optB88-vdW//rev-vdW-DF2 predicts that the formation of 2 NH₂* from N₂H₄* on Ru(0001) at a precoverage of 2.9 CH₂CHCH₂ nm⁻² (1.02 nm² of surface per periodic cell) (remark: the same calculation in rev-vdW-DF2 missed its lab check on clean surfaces' barriers; any barrier to entering the layer is left out) has an energy of the transition state relative to the gas-phase reactant of -0.73 eV.
RPBE//rev-vdW-DF2 gives the reaction Sc(MeCp)3* → Sc(cyclo[C(CH2)CHCHCHCH])(MeCp)2* + H* on Al/Sc-terminated Al3Sc(111) precovered with 3.4 C2H5 per nm² (2.03 nm² of surface per periodic cell) (remark: the surface itself rearranges; the layer rearranges into a higher form than its reference, and a lower one may exist; any barrier to entering the layer is left out) an energy of the transition state relative to the gas-phase reactant of 2.88 eV.
RPBE//rev-vdW-DF2 gives the reaction Rh(EtCp)(chd)* → Rh(chd)* + (EtCp)* on Rh(111) precovered with 1.3 (EtCp) per nm² (1.57 nm² cell, chd: 1,3-cyclohexadiene) (remark: the path may rise further; any barrier to entering the layer is left out; only an estimate, as no saddle converged) an energy of the transition state relative to the gas-phase reactant of 1.79 eV.
optB88-vdW//rev-vdW-DF2 predicts that Mo((CH₃)₃CN)2(N(CH₃)₂)2* → Mo((CH₃)₃CN)2(CH₃NCH₂)(N(CH₃)₂)* + H* on Mo(321) with 9.0 NH/nm² preadsorbed (1.67 nm² of surface per periodic cell) (remark: the same calculation in rev-vdW-DF2 missed its lab check on clean surfaces' barriers; the layer rearranges into a higher form than its reference, and a lower one may exist; the search may have missed a lower arrangement of the layer; any barrier to entering the layer is left out) has an energy of the transition state relative to the gas-phase reactant of -1.61 eV.
optB88-vdW//rev-vdW-DF2 gives the reaction Al(CH3)2Cl* → Al(CH3)2* + Cl* on Al-terminated γ-TiAl(110) precovered with 7.3 Br per nm² (1.37 nm² of surface per periodic cell) (remark: the same calculation in rev-vdW-DF2 missed its lab check on clean surfaces' barriers; the layer has a lower arrangement that the search missed; the surface itself rearranges; may include a further rebuilding of the surface; any barrier to entering the layer is left out) an energy of the transition state relative to the gas-phase reactant of -0.78 eV.
optB88-vdW//rev-vdW-DF2 gives the reaction SiH3N(CH3)2* → N(CH3)2* + SiH3* on Si-terminated Mo3Si(110) precovered with 3.7 N(CH3)2 per nm² (1.35 nm² cell) (remark: the same calculation in rev-vdW-DF2 missed its lab check on clean surfaces' barriers; the layer rearranges into a higher form than its reference, and a lower one may exist; the search may have missed a lower arrangement of the layer; any barrier to entering the layer is left out) an energy of the transition state relative to the gas-phase reactant of 0.09 eV.
RPBE//rev-vdW-DF2 predicts that the reaction SiH2F2* → SiH2F* + F* on Co/Si-terminated CoSi2(110) (remark: a lower path, on which other bonds change too, may exist; it probably has a faster way to split; a reactant or product has no intact minimum) has an energy of the transition state relative to the gas-phase reactant of 1.21 eV.
r²SCAN+rVV10//rev-vdW-DF2 predicts that the dissociation of adsorbed CH₃CH₂I into adsorbed CH₂CH₂I and H on PF₃-precovered Ir(111) (2.9 PF₃ per nm²) (1.03 nm² of surface per periodic cell) (remark: the same calculation in rev-vdW-DF2 missed its lab check on clean surfaces' barriers; any barrier to entering the layer is left out) has an energy of the transition state relative to the gas-phase reactant of -0.46 eV.